Compound & Space group & Case & Theory & Remark & Result \\
\hline
rutile MgF2 & P42/mnm & Br on F's site & G₀W₀@r2SCAN + r2SCAN relaxation energies & an unsure finite-size correction; the host's gap may be too narrow; not converged with the cell's size; not checked against measurements & double donor level (2+/+) above E$_{v}$ 3.40 eV \\
monoclinic hafnium dioxide & P2$_{1}$/c & N-on-O substitution adjacent to a Ta-on-Hf substitution, on the O site with 4 Hf neighbours at a mean 2.20 Å, net spin 0 μB at charge 0 and 1 μB at charge -1 & DD-r2SCAN & - & acceptor level (0/-) above E$_{v}$ 5.47 eV; acceptor level (0/-) below E$_{c}$ 1.11 eV \\
gallium(III) nitride & - & Ge-on-Ga substitution adjacent to a Ga-site vacancy, net spin 2 μB at charge 0 and 1 μB at charge -1 & r²SCAN & this method missed its lab check & acceptor level (0/-) above E$_{v}$ 1.00 eV; acceptor level (0/-) below E$_{c}$ 1.36 eV \\
baddeleyite (zirconium oxide) & - & Mn-on-Zr substitution, net spin 4 μB at charge +1 and 3 μB at charge 0 & DD-r2SCAN & the spin is unsure; the host itself traps this carrier about as well & donor level (+/0) above E$_{v}$ 1.08 eV; donor level (+/0) below E$_{c}$ 4.93 eV \\